an O vacancy with added NH near the interface of monoclinic HfO2(001) on amorphous SiO2, 6.2 Å into the amorphous SiO2 from interface 1 by HISS (remark: one site in one model; not checked against measurements) -> binding energy (positive if bound) relative to a free NH radical (charge +1 before and after) 5.43 eV, binding energy (positive if bound) relative to a free NH radical (charge 0 before and after) 5.88 eV, binding energy (positive if bound) relative to a free NH radical (Fermi level at the CBM of monoclinic HfO2) 5.88 eV
single Pt atom adsorbed on clean RuAl(110) by transition-state theory on RPBE with rev-vdW-DF2's prefactor (remark: the same calculation in r2SCAN+rVV10 missed its lab check on barriers) -> rate per path of hopping in the easiest direction (25 °C) 3200 s⁻¹, rate per path of hopping in the easiest direction (100 °C) 180000 s⁻¹, rate per path of hopping in the easiest direction (250 °C) 1.9e+07 s⁻¹, rate per path of hopping in the easiest direction (400 °C) 2.5e+08 s⁻¹
zinc-blende GaAs (space group F-43m), Pt on Ga's site, charge -2, spin 1/2, about Cs symmetry, nucleus: Pt with 4 As at 2.41 to 2.42 Å, part of the defect and with the most spin by HSE06 hybrid DFT (remark: transition-metal guests' couplings missed their lab check; much of the isotropic part may be the PAW potential's error; the orbital term is left out, and may be large) -> principal ¹⁹⁵Pt hyperfine value (smallest in size) 308 MHz, principal ¹⁹⁵Pt hyperfine value (middle in size) -331 MHz, principal ¹⁹⁵Pt hyperfine value (largest in size) -481 MHz, core-polarization part of the isotropic ¹⁹⁵Pt hyperfine coupling -607 MHz
bare ruthenium (0001) substrate, band of the antisymmetric C-H stretch of CH3 bonded to N (2 modes per cell) at the reacting site before the step NMe2* → NMe* + CH3* (earlier: NMe2 is adsorbed alone), cell covering 1.0 square nanometres by rev-vdW-DF2 -> mean length of the stretching bonds 1.107 Å
amorphous In-Ga-Zn oxide (In:Ga:Zn = 1:4:1), O atom (neighbours Ga at 1.81 Å (which has 4 O), Zn at 1.89 Å (4 O), Zn at 1.98 Å (5 O)), defect-free, quenched sample 5, 1 eV broadening, energy scale calibrated to ZnO's measured peak by r²SCAN with a full core hole (remark: not checked against measurements; a learned potential made the glass) -> peak cross-section of the O K-edge absorption (1st of 4 peaks) 1.12 Mb, peak cross-section of the O K-edge absorption (2nd of 4 peaks) 0.80 Mb, peak cross-section of the O K-edge absorption (3rd of 4 peaks) 0.46 Mb, peak cross-section of the O K-edge absorption (4th of 4 peaks) 0.36 Mb
BP:Si (F-43m, N_Si = 6.7×10²⁰ cm⁻³, 1.56% of P sites), neutral dopants arranged periodically, fixed undoped r2SCAN cell, without spin-orbit interaction by HSE06 on r²SCAN geometries (remark: not checked against measurements) -> shift of the valence band edge on doping (aligned at the host's cores) 0.139 eV, spectral weight kept by the valence band edge 93 %, share of the valence band edge on Si 2.7 %, shift of the conduction band edge on doping (aligned at the host's cores) 0.037 eV, spectral weight kept by the conduction band edge 99 %, share of the conduction band edge on Si 0.5 %
HfO2(-111) (monoclinic, fluorinated surface, 18.3 F/nm²), ligand transfer F* + HBr → Br* + HF, which hands Br to a top Hf atom (originally bonded to 5 F and 3 O), simulation cell with a 1.31 nm² cross-section parallel to the surface by RPBE//r²SCAN+rVV10 (remark: not checked against measurements; the starting site has a lower form; the surface is metastable, as it has a lower form) -> adsorption energy before reaction (negative if bound) 0.28 eV, reaction energy (from the separated reactants to the separated products, in the surface's lowest form found) 0.65 eV
the aqueous cleavage of the Si-H bond of Si(OH)3-H by HF with H3O⁺, 3 further explicit waters, etchant at 1 mol/L, its parts already together, associative path by ωB97M-V/SMD//B3LYP-D4 (remark: this method missed its lab check) -> Gibbs energy of the reactant complex relative to the separated reactants (25 °C) 25.3 kJ/mol, Gibbs energy of the first transition state relative to the separated reactants (Si-F forms and H transfer, 25 °C) 61.6 kJ/mol, Gibbs energy of the intermediate relative to the separated reactants (adduct, 25 °C) 47.7 kJ/mol, Gibbs energy of the second transition state relative to the separated reactants (Si-H breaks and H transfer, 25 °C) 72.9 kJ/mol, Gibbs energy of the product complex relative to the separated reactants (25 °C) -87.6 kJ/mol
SO4²⁻ binding step [Ag(SO4)(H2O)3]⁻ + SO4²⁻ ⇌ [Ag(SO4)2]³⁻ + 3 H2O in water, ligand, in any protonation state: sulfate by PBE0-D3(BJ)/SMD//B3LYP-D4 with no outer waters (remark: the same calculation in ωB97M-V/SMD missed its lab check; the method's mean absolute error on like measurements is 10.0 log units; a structure keeps a stray imaginary mode) -> log10 of the binding constant at 25 °C 3.0
C (space group Fd-3m), In on C's site, net spin 2 μB at charge +1 and 1 μB at charge 0 by HISS -> mass-weighted displacement ΔQ between the charge states (+1/0) 0.58 amu^½ Å, largest displacement of an atom between the charge states (+1/0) 0.04 Å
Ga at the As site near the interface of pseudomorphic Al0.25Ga0.75As on a GaAs(001) substrate, 0.9 Å deep in GaAs, measured from interface 1, 4-fold coordinated by Ga by HSE06 hybrid DFT (remark: one site in one model; one charge is only metastable; not converged with the cell's size; this method missed its lab check) -> vertical level above valence band of GaAs (charge +2 to +1) 0.01 eV, relaxation energy after the vertical transition (charge +2 to +1) 0.24 eV, mass-weighted displacement ΔQ between the charge states (+2/+1) 3.1 amu^½ Å
[Ga(H2PO4)3(H2O)3] in aqueous solution, octahedral, singlet, ligand bound by 3 phosphoryl O, protonated at phosphoryl O ×6; ligand, in any protonation state: phosphate by ωB97M-V/SMD//B3LYP-D4 with no outer waters (remark: a structure keeps a stray imaginary mode) -> HOMO energy -10.869 eV, LUMO energy (may be a diffuse state) 0.428 eV, continuum solvation energy -289.2 kJ/mol, dipole moment 26.95 D
Mo2C (dimolybdenum carbide) (space group Pbcn), B trapped at a vacancy of C, B adjacent to 6 Mo by r2SCAN meta-GGA -> shortest B-Mo distance 2.13 Å, distance of B from the nearest ideal C site (a vacated one) 0.01 Å
splitting by OH⁻ dissolved in water of the Si-Si bond between adjacent SiH2 units of the ring SiH2(SiH2)4 (a cluster standing in for amorphous silicon), 3 added explicit waters, c(etchant) = 1 mol/L, along the associative path by DLPNO-CCSD(T)/CBS//B3LYP-D4 plus ωB97M-V/SMD solvation (remark: this method missed its lab check) -> Gibbs energy barrier at 25 °C (largest rise from the reactants or any minimum reached first) 57.8 kJ/mol, log10 of the Eyring rate per bond in s⁻¹ (25 °C, 1 mol/L of etchant) 2.7
interstitial Mo in amorphous WO3, charge state q = +6, arithmetic mean over cells by RPA on r²SCAN's orbitals (remark: not checked against measurements; a learned potential made the glass; a saddle is unconfirmed; a lower path may be missing; the glass settles at the lowest site, which raises the barrier; from 1 of 2 cells) -> change from r2SCAN in the barrier to migrate 10 Å from its lowest site -0.50 eV
Zn2SnO4 (P4122) doped with Sb on 3.12% of the Zn sites (7.7×10²⁰ cm⁻³), ordered array of neutral impurities, 4 nearest-neighbor O, pure host's r2SCAN lattice, local symmetry 2, spin-orbit coupling neglected by LAK on r²SCAN geometries (remark: not checked against measurements) -> dopant scattering potential for electrons (rms matrix element times cell volume, between states 0.63 Å⁻¹ apart and 1.11 eV from the band edge) 200 eV Å³
Au (gold) (space group Fm-3m), C trapped at a vacancy, C adjacent to 5 Au by r2SCAN meta-GGA (remark: not checked against measurements) -> binding energy of interstitial C to the vacancy (positive if they attract, without zero-point energy) 0.18 eV, binding energy of interstitial C to the vacancy (positive if they attract, with zero-point energy) 0.19 eV
wurtzite CdS (space group P63mc), interstitial Pt, in the growth that favours it most, with chemical potentials relative to the elements of -0.14 eV for Pt by r²SCAN+rVV10 with HSE06 band edges (remark: a lower state may be missing; not checked against measurements) -> formation energy with Fermi level at valence band top (charge +2) 0.60 eV, formation energy with Fermi level at valence band top (charge +1) 1.11 eV, formation energy with Fermi level at valence band top (charge 0) 1.98 eV, formation energy with Fermi level in mid gap 1.98 eV
O vacancy with extra NH, near the a-HfO2/a-InGaZn4O7 interface, 0.6 Å deep in a-InGaZn4O7, measured from interface 1 by HSE06 hybrid DFT (remark: one site in one model; the passivant doesn't stay bonded at the defect; this method missed its lab check) -> isotropic N-14 hyperfine coupling of the atom with the most spin (charge state +5) 46.3 MHz
YAl3N4 (space group Cm), Br_N, ordered-alloy cell, site 2a, Al coordination number 4, mean interatomic distance to these Al atoms 2.02 Å by HSE06 hybrid DFT -> distance from the Br atom to its nearest neighbour, Al (charge +2) 2.50 Å, displacement of the Br atom from the lattice site (charge +2) 0.10 Å, distance from the Br atom to its nearest neighbour, Al (charge 0) 2.63 Å, displacement of the Br atom from the lattice site (charge 0) 0.09 Å
TiSi2O6 in the amorphous state, reaction Si-O + NH3 → Si-NH2 + H-O of one molecule with one Si-O bond, single site picked for low TS energy, d(Si–O) = 1.64 Å, attacked Si coordination 4 O, leaving O coordination 1 Si + 1 Ti, ∠Si–O–Ti = 140° by PBE0-D3(BJ) on r²SCAN+rVV10 geometries (remark: barely checked against measurements; a learned potential made the glass; other bonds change too; probably about 0.2 eV too low, to judge by coupled cluster on molecules; the search is unsure in glasses with a metal; includes the molecule's move from another atom, where it may react more easily) -> activation barrier (from the molecule's lowest state beside the bond) 0.99 eV
wurtzite aluminum nitride, W_Al, charge +2, spin 1/2, about Cs symmetry, nucleus: Al with 4 N at 1.85 to 1.99 Å, 3.05 Å from the atom with the most spin, mean of 2 alike by HSE06 hybrid DFT (remark: the isotropic part lacks core polarization) -> principal ²⁷Al hyperfine value (smallest in size) 6.75 MHz, principal ²⁷Al hyperfine value (middle in size) 7.09 MHz, principal ²⁷Al hyperfine value (largest in size) 8.95 MHz
the gas-phase protolysis In(NH2)Cl2 + NH3 → In(NH2)2Cl + HCl by ωB97M-V//ωB97X-D3(BJ) -> reaction enthalpy at 298 K 97.2 kJ/mol, Gibbs energy of reaction at 100 °C and 1 bar 97.6 kJ/mol, Gibbs energy of reaction at 200 °C and 1 bar 97.3 kJ/mol, Gibbs energy of reaction at 300 °C and 1 bar 96.7 kJ/mol, Gibbs energy of reaction at 400 °C and 1 bar 95.9 kJ/mol
reaction Ni(tmeda)(C2H5)Cl* + H* → Ni(tmeda)Cl* + C2H6* on Al-terminated NiAl(100), tmeda: tetramethylethylenediamine by harmonic transition-state theory on RPBE//rev-vdW-DF2 (remark: a bond is so stretched that an adsorbate may be little more than its pieces; a pose with a barely broken bond is lower; an earlier saddle may be higher) -> log10 of the forward rate constant in s⁻¹ (200 °C, per site at unit coverages) 11.1, log10 of the forward rate constant in s⁻¹ (300 °C, per site at unit coverages) 11.3, log10 of the forward rate constant in s⁻¹ (400 °C, per site at unit coverages) 11.4